DFT results

- monoclinic (P21/c) Hf0.5Zr0.5O2 with Gd on 6.25% of the cation sites and compensating vacancies on 1.56% of the O sites, clamped to the polar phase's (001) plane at -1% biaxial strain, in its own lowest orientation, one quasi-random Hf15Zr15Gd2O63 cell: DFT-PBEsol (remark: not checked against measurements) minimum pseudocubic lattice parameter 5.002 Å, median of the three pseudocubic lattice parameters 5.207 Å, pseudocubic long-axis length 5.350 Å
- cation-anion co-doped HfO2 (Nb on 6.25% of metal sites, N on 3.12% of anion sites) in the antipolar orthorhombic Pbca phase, σ = 0, single SQS configuration, Hf30Nb2O62N2: DFT-PBEsol (remark: not checked against measurements) minimum pseudocubic lattice parameter 4.983 Å, median of the three pseudocubic lattice parameters 5.041 Å, pseudocubic long-axis length 5.214 Å
- antipolar Pbca-ZrO2 with 6.25% of the host cations replaced by yttrium and 6.25% by niobium, on a (001) polar-phase template at -2% epitaxial strain, in its own energetically favored orientation, one Zr28Y2Nb2O64 quasirandom configuration: DFT (LDA) (remark: not checked against measurements) minimum pseudocubic lattice parameter 4.923 Å, median of the three pseudocubic lattice parameters 5.112 Å, pseudocubic long-axis length 5.218 Å
- monoclinic (P21/c) Hf0.5Zr0.5O2 with Si on 6.25% of the cation sites and uncompensated vacancies on 1.56% of the O sites, stress-free, one quasi-random Hf15Zr15Si2O63 cell: DFT-HSE06 (remark: not checked against measurements) minimum pseudocubic lattice parameter 5.111 Å, median of the three pseudocubic lattice parameters 5.133 Å, pseudocubic long-axis length 5.345 Å
- monoclinic (P21/c) ZrO2 where Al and Sc occupy 3.12% and 3.12% of the cation sites and compensating vacancies occupy 1.56% of the O sites, σ = 0, single SQS configuration, Zr30AlScO63: DFT-HSE06 (remark: not checked against measurements) minimum pseudocubic lattice parameter 5.149 Å, median of the three pseudocubic lattice parameters 5.185 Å, pseudocubic long-axis length 5.300 Å
- scandium and tungsten co-doped tetragonal-phase HfO2 (P42/nmc), at 6.25% and 3.12% of cation sites, respectively, σ = 0, single SQS configuration, Hf29Sc2WO64: DFT (LDA) (remark: not checked against measurements) minimum pseudocubic lattice parameter 5.000 Å, median of the three pseudocubic lattice parameters 5.005 Å, pseudocubic long-axis length 5.098 Å
- antipolar orthorhombic (Pbca) ZrO2 with Ge on 6.25% of the cation sites, clamped to the polar phase's (001) plane at +1% biaxial strain, in its own lowest orientation, one quasi-random Zr30Ge2O64 cell: DFT (LDA) (remark: not checked against measurements) minimum pseudocubic lattice parameter 4.923 Å, median of the three pseudocubic lattice parameters 5.048 Å, pseudocubic long-axis length 5.280 Å
- ZrO2:Be (3.12 cat%) in the monoclinic P21/c phase with compensating V_O on 1.56% of sites, on a (111) polar-phase template at +2% epitaxial strain, in its own energetically favored orientation, one Zr31BeO63 quasirandom configuration: DFT (LDA) (remark: not checked against measurements) minimum pseudocubic lattice parameter 4.916 Å, median of the three pseudocubic lattice parameters 5.077 Å, pseudocubic long-axis length 5.298 Å
- antipolar Pbca-ZrO2 with 18.8% of the host cations replaced by neodymium and 4.69% of the oxygen sites left vacant to compensate, σ = 0, single SQS configuration, Zr26Nd6O61: r2SCAN+rVV10 (remark: not checked against measurements) minimum pseudocubic lattice parameter 5.161 Å, median of the three pseudocubic lattice parameters 5.181 Å, pseudocubic long-axis length 5.273 Å
- HfO2 in the monoclinic P21/c structure with 1.56% O-site vacancies, uncompensated, coherent with the polar phase's (111) plane at -2% biaxial strain, in its own energetically preferred orientation, Hf32O63 simulation cell: DFT (LDA) (remark: not checked against measurements; the monoclinic phase is strongly distorted) minimum pseudocubic lattice parameter 4.969 Å, median of the three pseudocubic lattice parameters 5.102 Å, pseudocubic long-axis length 5.282 Å
- monoclinic (P21/c) Hf0.5Zr0.5O2 with Sr on 3.12% of the cation sites and compensating vacancies on 1.56% of the O sites, clamped to the polar phase's (001) plane at -1% biaxial strain, in its own lowest orientation, one quasi-random Zr16Hf15SrO63 cell: DFT-PBEsol (remark: not checked against measurements) minimum pseudocubic lattice parameter 4.990 Å, median of the three pseudocubic lattice parameters 5.200 Å, pseudocubic long-axis length 5.327 Å
- antipolar orthorhombic (Pbca) Hf0.5Zr0.5O2 doped with 6.25 cat.% Ti, on a (111) polar-phase template at -3% epitaxial strain, in its own energetically favored orientation, one Hf15Zr15Ti2O64 quasirandom configuration: r2SCAN+rVV10 (remark: not checked against measurements) minimum pseudocubic lattice parameter 4.955 Å, median of the three pseudocubic lattice parameters 4.992 Å, pseudocubic long-axis length 5.169 Å
- Hf0.5Zr0.5O2:Y,F (P21/c monoclinic) with 6.25% cation-site Y and 3.12% anion-site F, σ = 0, single SQS configuration, Hf15Zr15Y2O62F2: r2SCAN+rVV10 (remark: not checked against measurements) minimum pseudocubic lattice parameter 5.140 Å, median of the three pseudocubic lattice parameters 5.218 Å, pseudocubic long-axis length 5.298 Å
- antipolar Pbca-Hf0.5Zr0.5O2 with 6.25% of the host cations replaced by lanthanum and 1.56% of the oxygen sites left vacant to compensate, on a (001) polar-phase template at -3% epitaxial strain, in its own energetically favored orientation, one Hf15Zr15La2O63 quasirandom configuration: r2SCAN+rVV10 (remark: not checked against measurements) minimum pseudocubic lattice parameter 4.914 Å, median of the three pseudocubic lattice parameters 5.123 Å, pseudocubic long-axis length 5.318 Å
- aluminum and vanadium co-doped tetragonal-phase HfO2 (P42/nmc), at 3.12% and 3.12% of cation sites, respectively, σ = 0, single SQS configuration, Hf30AlVO64: r2SCAN+rVV10 (remark: not checked against measurements; the tetragonal cell is distorted, and is tetragonal only on average) minimum pseudocubic lattice parameter 5.042 Å, median of the three pseudocubic lattice parameters 5.043 Å, pseudocubic long-axis length 5.180 Å
- (Gd,Ta)-codoped Hf0.5Zr0.5O2 in the non-polar Pbcn phase, with Gd on 6.25% and Ta on 6.25% of cation sites, σ = 0, single SQS configuration, Hf14Zr14Gd2Ta2O64: DFT-r2SCAN (remark: not checked against measurements) minimum pseudocubic lattice parameter 4.970 Å, median of the three pseudocubic lattice parameters 5.233 Å, pseudocubic long-axis length 5.739 Å
- Hf0.5Zr0.5O2:Lu (6.25 cat%) in the monoclinic P21/c phase with compensating V_O on 1.56% of sites, on a (001) polar-phase template at +2% epitaxial strain, in its own energetically favored orientation, one Hf15Zr15Lu2O63 quasirandom configuration: DFT-PBEsol (remark: not checked against measurements) minimum pseudocubic lattice parameter 5.144 Å, median of the three pseudocubic lattice parameters 5.146 Å, pseudocubic long-axis length 5.353 Å
- Te-doped monoclinic HfO2 (P21/c) with 3.12% of cation sites substituted, σ = 0, single SQS configuration, Hf31TeO64: DFT-HSE06 (remark: not checked against measurements) minimum pseudocubic lattice parameter 5.137 Å, median of the three pseudocubic lattice parameters 5.177 Å, pseudocubic long-axis length 5.316 Å
- Hf0.5Zr0.5O2:Ca (Pca2₁, 3.12% cation-site substitution, 1.56% of O sites vacant for charge balance), on a (001) polar-phase template at 0% epitaxial strain, in its own energetically favored orientation, one Zr16Hf15CaO63 quasirandom configuration: r2SCAN+rVV10 (remark: not checked against measurements) minimum pseudocubic lattice parameter 5.045 Å, median of the three pseudocubic lattice parameters 5.084 Å, pseudocubic long-axis length 5.253 Å
- tetragonal (P42/nmc) HfO2 with Y on 6.25% of the cation sites and compensating vacancies on 1.56% of the O sites, clamped to the polar phase's (111) plane at +3% biaxial strain, in its own lowest orientation, one quasi-random Hf30Y2O63 cell: DFT (LDA) (remark: not checked against measurements; the tetragonal cell is distorted, and is tetragonal only on average) minimum pseudocubic lattice parameter 5.069 Å, median of the three pseudocubic lattice parameters 5.079 Å, pseudocubic long-axis length 5.165 Å
- tetragonal (P42/nmc) HfO2 with Fe on 6.25% of the cation sites and compensating vacancies on 1.56% of the O sites, stress-free, one quasi-random Hf30Fe2O63 cell: DFT-HSE06 (remark: not checked against measurements; the tetragonal cell is distorted, and is tetragonal only on average) minimum pseudocubic lattice parameter 5.069 Å, median of the three pseudocubic lattice parameters 5.085 Å, pseudocubic long-axis length 5.183 Å
- tetragonal HfO2 (P42/nmc) whose O sites are 4.69% vacant, uncompensated, variable-cell relaxation to zero stress, Hf32O61 supercell: DFT-PBEsol (remark: not checked against measurements) minimum pseudocubic lattice parameter 5.035 Å, median of the three pseudocubic lattice parameters 5.037 Å, pseudocubic long-axis length 5.155 Å
- antipolar Pbca-ZrO2 with 3.12% of the host cations replaced by barium and 1.56% of the oxygen sites left vacant to compensate, on a (001) polar-phase template at -3% epitaxial strain, in its own energetically favored orientation, one Zr31BaO63 quasirandom configuration: DFT-r2SCAN (remark: not checked against measurements) minimum pseudocubic lattice parameter 4.922 Å, median of the three pseudocubic lattice parameters 5.149 Å, pseudocubic long-axis length 5.339 Å
- ZrO2:Ca (3.12 cat%) in the monoclinic P21/c phase with compensating V_O on 1.56% of sites, σ = 0, single SQS configuration, Zr31CaO63: DFT-HSE06 (remark: not checked against measurements) minimum pseudocubic lattice parameter 5.160 Å, median of the three pseudocubic lattice parameters 5.203 Å, pseudocubic long-axis length 5.330 Å
- tetragonal (P42/nmc) HfO2 with La on 6.25% of the cation sites, Al on 6.25% of the cation sites and compensating vacancies on 3.12% of the O sites, stress-free, one quasi-random Hf28La2Al2O62 cell: DFT-r2SCAN (remark: not checked against measurements; the tetragonal cell is distorted, and is tetragonal only on average) minimum pseudocubic lattice parameter 5.089 Å, median of the three pseudocubic lattice parameters 5.102 Å, pseudocubic long-axis length 5.167 Å
- polar orthorhombic HfO2 (space group Pca2₁), lattice-matched to the polar phase's (111) plane under -1% biaxial strain, in its own preferred orientation by energy: r2SCAN+rVV10 (remark: not checked against measurements) minimum pseudocubic lattice parameter 4.999 Å, median of the three pseudocubic lattice parameters 5.027 Å, pseudocubic long-axis length 5.207 Å
- monoclinic (P21/c) ZrO2 with Si on 6.25% of the cation sites and uncompensated vacancies on 3.12% of the O sites, stress-free, one quasi-random Zr30Si2O62 cell: DFT (LDA) (remark: not checked against measurements) minimum pseudocubic lattice parameter 5.112 Å, median of the three pseudocubic lattice parameters 5.113 Å, pseudocubic long-axis length 5.288 Å
- antipolar Pbca-ZrO2 with 3.12% of the host cations replaced by magnesium and 1.56% of the oxygen sites left vacant to compensate, on a (111) polar-phase template at +3% epitaxial strain, in its own energetically favored orientation, one Zr31MgO63 quasirandom configuration: DFT-PBEsol (remark: not checked against measurements) minimum pseudocubic lattice parameter 5.101 Å, median of the three pseudocubic lattice parameters 5.132 Å, pseudocubic long-axis length 5.316 Å
- monoclinic Hf0.5Zr0.5O2 (P21/c) alloyed with Ge and Ti at 6.25% and 6.25% of the metal sites, respectively, σ = 0, single SQS configuration, Hf14Zr14Ge2Ti2O64: DFT (LDA) (remark: not checked against measurements) minimum pseudocubic lattice parameter 5.032 Å, median of the three pseudocubic lattice parameters 5.098 Å, pseudocubic long-axis length 5.231 Å
- (Al,Ta)-codoped Hf0.5Zr0.5O2 in the non-polar Pbcn phase, with Al on 6.25% and Ta on 6.25% of cation sites, σ = 0, single SQS configuration, Hf14Zr14Al2Ta2O64: r2SCAN+rVV10 (remark: not checked against measurements) minimum pseudocubic lattice parameter 4.917 Å, median of the three pseudocubic lattice parameters 5.155 Å, pseudocubic long-axis length 5.624 Å
- monoclinic (P21/c) Hf0.5Zr0.5O2 with Ba on 3.12% of the cation sites and compensating vacancies on 1.56% of the O sites, clamped to the polar phase's (001) plane at 0% biaxial strain, in its own lowest orientation, one quasi-random Zr16Hf15BaO63 cell: DFT (LDA) (remark: not checked against measurements) minimum pseudocubic lattice parameter 4.999 Å, median of the three pseudocubic lattice parameters 5.217 Å, pseudocubic long-axis length 5.229 Å
- Hf0.5Zr0.5O2:Sr (6.25 cat%) in the monoclinic P21/c phase with compensating V_O on 3.12% of sites, on a (111) polar-phase template at 0% epitaxial strain, in its own energetically favored orientation, one Hf15Zr15Sr2O62 quasirandom configuration: DFT-r2SCAN (remark: not checked against measurements; the monoclinic phase is strongly distorted) minimum pseudocubic lattice parameter 5.123 Å, median of the three pseudocubic lattice parameters 5.195 Å, pseudocubic long-axis length 5.441 Å